Ge<sub>2</sub>COS (Cc, #9) by GGA-PBE => directionally averaged hole effective mass (harmonic mean) 1.636 m₀, Voigt–Reuss–Hill shear modulus 35.43 GPa, Hill Young's modulus E<sub>H</sub> 84.68 GPa
In2AlP2As (P3m1) by GGA-PBEsol => directionally averaged hole effective mass (harmonic mean) 0.137 m₀, Voigt–Reuss–Hill shear modulus 33.22 GPa, Hill Young's modulus E<sub>H</sub> 85.70 GPa, elastic stiffness c11 118.8 GPa, elastic stiffness c12 45.55 GPa
BaSr<sub>2</sub>Cl<sub>6</sub> (P-6, #174), -4.5% (0001) biaxial strain by r²SCAN (remark: doubtful) => directionally averaged hole effective mass (harmonic mean) 1.320 m₀
ordered In<sub>0.5</sub>Ga<sub>1.5</sub>O<sub>3</sub> (Cm, #8) by LDA (remark: doubtful) => directionally averaged hole effective mass (harmonic mean) 3.810 m₀
K<sub>2</sub>BiAsSnS<sub>6</sub> (P3, #143), +3% biaxial strain parallel to (0001), zero out-of-plane strain by r²SCAN => directionally averaged hole effective mass (harmonic mean) 1.227 m₀, strain energy 13.82 meV/atom, direction-averaged in-plane stress σ<sub>ip</sub> (positive for tension) 2.639 GPa
Na<sub>2</sub>SiO<sub>3</sub> (Cmc2<sub>1</sub>, #36), -2.4% (010) biaxial strain by PBEsol+D3 (remark: doubtful) => directionally averaged hole effective mass (harmonic mean) 3.123 m₀
ordered Cd<sub>0.2</sub>Zn<sub>0.8</sub>Se (I-4m2, #119), +2.4% (001) biaxial strain by GGA-PBE => directionally averaged hole effective mass (harmonic mean) 0.194 m₀, strain energy 5.185 meV/atom, direction-averaged in-plane stress σ<sub>ip</sub> (positive for tension) 1.460 GPa
In<sub>2</sub>AlPAs<sub>2</sub> (Cm, #8), ε = +1.6% along [010], all other strain components zero by LDA => directionally averaged hole effective mass (harmonic mean) 0.115 m₀, strain energy 2.101 meV/atom, σ<sub>uniaxial</sub> (tensile > 0) 1.906 GPa
In3ScAl2N6 (P31m) by GGA-PBEsol => directionally averaged hole effective mass (harmonic mean) 0.564 m₀
Ge<sub>3</sub>Si<sub>11</sub> (Imm2, #44), +1.5% axial strain in the [100] direction by r²SCAN => directionally averaged hole effective mass (harmonic mean) 0.199 m₀, strain energy 2.361 meV/atom, σ<sub>uniaxial</sub> (tensile > 0) 2.454 GPa
InScO3 (P3m1) by GGA-PBEsol (remark: doubtful) => directionally averaged hole effective mass (harmonic mean) 1.274 m₀
BiOBr (Pnma, #62), +2.25% (001) biaxial strain by r²SCAN => directionally averaged hole effective mass (harmonic mean) 1.127 m₀, strain energy 5.561 meV/atom, direction-averaged in-plane stress σ<sub>ip</sub> (positive for tension) 1.675 GPa